Au₂FePd₃ (Cmmm, #65) was studied in r²SCAN, where its mean Bader basin volume (Fe) equals 10.6 Å³, its mean Bader basin volume (Pd) equals 15.7 Å³ and its mean Bader basin volume (Au) equals 17.6 Å³.
LaUBe26 (F432) was studied in r²SCAN, where its energy of formation equals -0.13 eV/atom.
AgTa(PO4)2 (C2/m) was studied in HSE, where its computed band gap equals 3.86 eV.
Co₂LaMn (R-3m, #166) was studied in r²SCAN, where its unscreened plasma energy of free electrons equals 2.91 eV, its least unscreened plasma energy over polarisations equals 1.45 eV, its lowest plasmon equals 9.02 eV, its plasmonic quality −ε1/ε2 at 633 nm equals 0.17, its sunlight absorbed by an opaque piece equals 42 % and its daylight through a 10 nm film equals 27 %.
C₂FeO₆Tl (R-3, #148) was studied in r2SCAN+U, where its field gradient Vzz (O) equals 12.3 ×10²¹ V/m², its field gradient's asymmetry (O) equals 0.99, its quadrupole coupling size (O) equals 7.61 MHz and its highest NQR line (O) equals 2.02 MHz.
HfSi₂Ti₂ (P4/mbm, #127) was studied in r²SCAN, where its colour CIELAB (L*) equals 75, its colour CIELAB (a*) equals 1, its colour CIELAB (b*) equals 4 and its colour CIELAB (C*) equals 4.
Within r²SCAN, As₄Pd₃Sr₂Ti (P-4m2, #115) is found to have an electrons per atom (filled shells, As 4p) of 3.9 and a band centre from the Fermi level (filled shells, As 4p) of -3.64 eV.
Within r²SCAN, ScRh4ZnIn2 (P4/mmm) is found to have a field gradient Vzz (Sc) of -0.13 ×10²¹ V/m², a field gradient's asymmetry (Sc) of 0.00, a quadrupole coupling size (Sc) of 0.675 MHz, a highest NQR line (Sc) of 0.145 MHz, a field gradient Vzz (Rh) of -2.02 ×10²¹ V/m² and a field gradient's asymmetry (Rh) of 0.26.